{"compound": "unsupported (011) nanosheet comprising 4 cationic layers of orthorhombic Pca21-ZrO2", "system": "c as the polar axis, uptake of 3 H2O per surface plus transfer of 1 H⁺ from the positive to the negative surface, cell area 38 Å²", "method": "one-shot HSE06 on r²SCAN+rVV10 orbitals and geometries", "remark": "not checked against measurements", "γ_surf (mean of both faces, relative to the crystal and free H2O at 0 K) [J m-2]": -0.08, "E_form from bulk monoclinic P21/c and free molecular H2O at 0 K [meV per cation]": 16.6, "energy of the uncleaved crystal above the bulk monoclinic phase (space group P21/c) [meV per cation]": 62.4}
{"compound": "unsupported (110) nanosheet comprising 8 cationic layers of orthorhombic Pca21-Hf0.5Zr0.5O2", "system": "+1.5% in-plane biaxial strain, no adsorbates, polar axis along [001], Hf and Zr on alternating planes", "method": "HSE06 on r²SCAN+rVV10 geometries", "remark": "not checked against measurements", "γ_surf (mean of both faces, relative to the equally strained crystal) [J m-2]": 1.52, "energy relative to the unstrained bulk monoclinic (P21/c) phase [meV per cation]": 535.3, "parent-crystal energy at the film's strain, referenced to the bulk monoclinic P21/c phase at zero strain [meV per cation]": 86.7, "abs(E_vac(top face) − E_vac(bottom face)) [eV]": 0.00}
{"compound": "a free-standing (112) film of 8 cation layers cut from tetragonal (P42/nmc) HfO2", "system": "indexed on a 3.6 × 3.6 × 5.2 Å cell, at -1.5% biaxial strain, bare", "method": "r²SCAN+rVV10", "remark": "not checked against measurements; it may have no barrier to the lower form; only metastable", "γ_surf (mean of both faces, relative to the equally strained crystal) [J m-2]": 2.02, "energy relative to the unstrained bulk monoclinic (P21/c) phase [meV per cation]": 698.3, "relative energy (vs. this slab's lowest-energy structure found) [meV per cation]": 11, "abs(E_vac(top face) − E_vac(bottom face)) [eV]": 0.00}